Crystal & Space group & Functional & m$_h$* (harmonic average over directions) [m_e] \\
\hline
tetragonal LaAgOSe & #129 & r2SCAN+D4 & 0.529 \\